[GGA-PBEsol] rock-salt ZrN (Fm-3m), (001) surface, 6.9 Å film: electronic density of states near the Fermi level (within about 0.2 eV) = 0.304 states/eV per atom
[LDA] NaCl-type LuBi, (0 0 1) facet, 12.3 Å thin film: electronic density of states near the Fermi level (within about 0.2 eV) = 0.159 states/eV per atom
[GGA-PBEsol] Cu2ZrP2 (P-3m1), (0001) facet, 18.3 Å thin film: electronic density of states near the Fermi level (within about 0.2 eV) = 0.167 states/eV per atom
[GGA-PBE] PdNiGe (P4/nmm), (1 0 0) facet, 7.3 Å thin film: electronic density of states near the Fermi level (within about 0.2 eV) = 0.466 states/eV per atom
[r2SCAN+D3(BJ)] GaSb (I-4m2), (1 0 0) facet, 10.9 Å thin film: electronic density of states near the Fermi level (within about 0.2 eV) = 0.333 states/eV per atom
[r²SCAN] CoNiIn2 (P4/mmm), (110) surface, 6.6 Å film: electronic density of states near the Fermi level (within about 0.2 eV) = 0.807 states/eV per atom, spin polarization near the Fermi level = -29.11 %, largest single-site spin moment (m_max) = 1.413 μ_B
[GGA-PBEsol] Cs2GeCS (P-6m2), (11-20) facet, 7.1 Å thin film (remark: doubtful: the cells may differ in a second way, such as a distortion that only some of them made, so their differences needn't come from the stated change): electronic density of states near the Fermi level (within about 0.2 eV) = 0.847 states/eV per atom
[GGA-PBE] L10 CoPt (P4/mmm), (1 0 1) facet, 13.1 Å thin film: electronic density of states near the Fermi level (within about 0.2 eV) = 1.193 states/eV per atom, spin polarization near the Fermi level = -67.86 %, largest single-site spin moment (m_max) = 1.960 μ_B
[rVV10] WGe2 (I4/mmm): electronic density of states near the Fermi level (within about 0.2 eV) = 0.275 states/eV per atom, average band velocity magnitude at E_F = 4.523 10⁵ m/s
[GGA-PBE] V2CN (P4/mmm), (1 1 0) facet, 6.2 Å thin film: electronic density of states near the Fermi level (within about 0.2 eV) = 0.898 states/eV per atom
[GGA-PBEsol] HfMoSi (Pnma), (0 0 1) facet, 4.1 Å thin film: electronic density of states near the Fermi level (within about 0.2 eV) = 0.884 states/eV per atom
[GGA-PBEsol] Ta2GaC MAX phase (P63/mmc), (10-10) surface, 8.0 Å film: electronic density of states near the Fermi level (within about 0.2 eV) = 0.582 states/eV per atom
[revPBE] Ag (R-3m), (0001) facet, 14.0 Å thin film: electronic density of states near the Fermi level (within about 0.2 eV) = 0.293 states/eV per atom
[LDA] Ni2PClBr2 (Pmm2), isolated sheet, 1 layer thick: electronic density of states near the Fermi level (within about 0.2 eV) = 0.437 states/eV per atom, spin polarization near the Fermi level = -7.78 %, largest single-site spin moment (m_max) = 0.716 μ_B
[PW91] HfSi (P63/mmc), (10-10) facet, 6.4 Å thin film (remark: doubtful): electronic density of states near the Fermi level (within about 0.2 eV) = 0.310 states/eV per atom
[r²SCAN] LiFeSSe (P3m1), (11-20) facet, 3.5 Å thin film (remark: doubtful): electronic density of states near the Fermi level (within about 0.2 eV) = 1.016 states/eV per atom
[GGA-PBEsol] Ti2Ag (I4/mmm): electronic density of states near the Fermi level (within about 0.2 eV) = 0.722 states/eV per atom, average band velocity magnitude at E_F = 3.294 10⁵ m/s
[r²SCAN] WMo5 (P2/m), (1 0 0) facet, 10.8 Å thin film: electronic density of states near the Fermi level (within about 0.2 eV) = 0.585 states/eV per atom
[GGA-PBEsol] PdMg3 (Pm-3m), (1 1 1) facet, 12.0 Å thin film (remark: doubtful): electronic density of states near the Fermi level (within about 0.2 eV) = 0.472 states/eV per atom
[r²SCAN] Pt2Ga3 (P-3m1), (0001) surface, 15.8 Å film (remark: doubtful): electronic density of states near the Fermi level (within about 0.2 eV) = 0.207 states/eV per atom
[GGA-PBEsol] Co3Pd (Imm2), (1 0 0) facet, 5.1 Å thin film: electronic density of states near the Fermi level (within about 0.2 eV) = 1.266 states/eV per atom, spin polarization near the Fermi level = -73.34 %, largest single-site spin moment (m_max) = 1.926 μ_B
[GGA-PBEsol] rammelsbergite (NiAs2) (Pnnm), (100) surface, 9.5 Å film: electronic density of states near the Fermi level (within about 0.2 eV) = 0.334 states/eV per atom
[PBE+D3(BJ)] ZrTe2 (P-3m1): electronic density of states near the Fermi level (within about 0.2 eV) = 0.336 states/eV per atom, average band velocity magnitude at E_F = 5.426 10⁵ m/s
[WC] Hf2Ta3C5 (Immm), (0 1 0) facet, 4.5 Å thin film (remark: doubtful): electronic density of states near the Fermi level (within about 0.2 eV) = 0.240 states/eV per atom